Simulation summary

Task: estimate the ωB97M-V/SMD//B3LYP-D4 result for the second transition state in the aqueous cleavage of the Si-C bond of Si(OH)3-CH3 (a cluster model of a low-k organosilicate) by F⁻ (2 further explicit waters, etchant at 1 mol/L, associative path; at this point: Si-C breaks and H transfer).
Answer: Si–C(leaving group) Wiberg bond index 0.21, IAO-derived charge of the silicon center 1.93 e and IAO partial charge of the leaving carbon atom -1.00 e

Q: What does ωB97M-V/SMD//B3LYP-D4 give for the second transition state in the aqueous oxidation of the Si-C bond of Si(OH)F2-CH3 (a cluster model of a low-k organosilicate) by peracetic acid (3 further explicit waters, etchant at 1 mol/L, multistep oxidation; at this point: C-O forms, Si-C breaks and O-O breaks) (remark: probably too high, as this functional overestimates saddles with a long O-O bond)?
A: The Si–C(leaving group) Wiberg bond index is 0.50, the IAO-derived charge of the silicon center is 1.88 e and the IAO partial charge of the leaving carbon atom is -0.79 e.

Task: estimate the ωB97M-V/SMD//B3LYP-D4 result for the second intermediate in the aqueous cleavage of the Si-C bond of SiF3-C≡CH (a cluster model of a low-k film, as made or after a plasma) by water (3 further explicit waters, in pure water, associative path; at this point: adduct).
Answer: Si–C(leaving group) Wiberg bond index 0.71, IAO-derived charge of the silicon center 1.93 e, IAO partial charge of the leaving carbon atom -0.48 e and Wiberg bond index (WBI) for the new Si-O bond 0.67

Q: What does ωB97M-V/SMD//B3LYP-D4 give for the second intermediate in the aqueous cleavage of the Si-C bond of SiF3-CH2Si(OH)3 (a cluster model of SiC or SiCO) by F⁻ (3 further explicit waters, etchant at 1 mol/L, associative path; at this point: adduct)?
A: The Si–C(leaving group) Wiberg bond index is 0.67, the IAO-derived charge of the silicon center is 1.89 e, the IAO partial charge of the leaving carbon atom is -1.18 e and the Wiberg bond index (WBI) for the new Si-O bond is 0.35.

Task: estimate the ωB97M-V/SMD//B3LYP-D4 result for the first transition state in the aqueous oxidation of the Si-C bond of SiF3-CH2SiH3 (a cluster model of SiC or SiCO) by H2O2 (3 further explicit waters, etchant at 1 mol/L, multistep oxidation; at this point: Si-O forms and H transfer).
Answer: Si–C(leaving group) Wiberg bond index 0.77, IAO-derived charge of the silicon center 1.92 e, IAO partial charge of the leaving carbon atom -1.14 e and WBI of the forming Si–O bond 0.43

Task: estimate the ωB97M-V/SMD//B3LYP-D4 result for the third transition state in the aqueous cleavage of the Si-C bond of SiF3-CH=CH2 (a cluster model of a low-k film, as made or after a plasma) by water (3 further explicit waters, in pure water, associative path; at this point: Si-O forms, Si-C breaks and 2 H transfers).
Answer: Si–C(leaving group) Wiberg bond index 0.51, IAO-derived charge of the silicon center 1.97 e and IAO partial charge of the leaving carbon atom -0.65 e

Q: What does ωB97M-V/SMD//B3LYP-D4 give for the intermediate in the aqueous cleavage of the Si-C bond of Si(CH3)(OH)2-CH3 (a cluster model of a low-k organosilicate) by F⁻ (3 further explicit waters, etchant at 1 mol/L, associative path; at this point: adduct)?
A: The Si–C(leaving group) Wiberg bond index is 0.78, the IAO-derived charge of the silicon center is 1.71 e, the IAO partial charge of the leaving carbon atom is -0.91 e and the Wiberg bond index (WBI) for the new Si-F bond is 0.42.

Task: estimate the ωB97M-V/SMD//B3LYP-D4 result for the first transition state in the aqueous cleavage of the Si-C bond of SiF3-CH2SiH3 (a cluster model of SiC or SiCO) by H3PO4 (3 further explicit waters, etchant at 1 mol/L, associative path; at this point: 2 Si-O bonds form).
Answer: Si–C(leaving group) Wiberg bond index 0.74, IAO-derived charge of the silicon center 1.89 e and IAO partial charge of the leaving carbon atom -1.13 e